{"compound": "Co3FeMn", "space_group": "C2/m", "method": "r2SCAN", "ΔEf [eV per atom]": -0.18}